DFT results

rVV10 gives WMo3S8 in P-6m2, #187 (remark: without LO-TO splitting) an ω_max(Γ) of 446 cm⁻¹.
PBE+D3(BJ) predicts that WTiMo2Te8 in Pm has an atomic volume of 24.2 Å^3/atom.
PET-MAD-S 1.6+D3(BJ) (machine-learned potential) predicts that Ca2WMoO8 in C2, #5 has an atomic volume of 13.4 Å^3/atom.
GFN1-xTB (tight binding) predicts that Sn7Si5 in P3m1 (-2.4% uniaxial strain along [11-20]) has a strain energy of 2.329 meV/atom and a σ_uniaxial (tensile > 0) of -0.809 GPa.
PBEsol predicts that Ga2AlAs3 in P3m1, #156 (biaxially strained by -2.25% in the (0001) plane) has a computed direct gap Eg,dir of 0.843 eV.
r²SCAN predicts that Cd2Ni2OF6 in Fd-3m, #227 has a net magnetization of 0.00 μ_B/atom.
r²SCAN predicts that Ga5Al3P4As4 in Cm has a computed direct gap Eg,dir of 1.908 eV.
PBEsol predicts that Ti2TaVSi4 in Pmmm, #47 (uniaxial strain ∥ [010]: +0.75%) has a computed energy band gap of 0.00 eV.
PBE+D3 predicts that GaAlS3 in Cm has an average electron effective mass of 0.57 mₑ.
PET-OMAD-S (machine-learned potential) predicts that LiMg14SbO16 in P4/mmm (+0.75% biaxial strain in the (110) plane) has a strain energy of 1.131 meV/atom and an avg. in-plane stress (+ = tension) of 2.427 GPa.
r²SCAN+rVV10 predicts that wurtzite GeC (wurtzite starting geometry) has an atomic volume of 12.0 Å^3/atom.
r²SCAN predicts that Li5VO4F in Cm has a net magnetization of 0.00 μ_B/atom.
HSE06@PBE gives BaB2S4 in Cc, #9 (biaxially strained by +1.2% in the (100) plane) a computed energy band gap of 3.64 eV.
HSE06 gives a sheet of Cd3GeSSe2Te (remark: doubtful: this k-mesh is coarse for a metal) a vacuum work function of 4.46 eV.
r²SCANh predicts that In4AlAs5 in Cm, #8 has a computed direct gap Eg,dir of 1.008 eV.
r²SCAN gives Fe2Pt3Ni3 in P4mm, #99 a density of electronic states g(E) within roughly 0.2 eV on either side of the Fermi level of 0.646 states/eV per atom, a DOS spin polarization near EF of -48.17 % and a maximum local spin moment of 3.340 μ_B.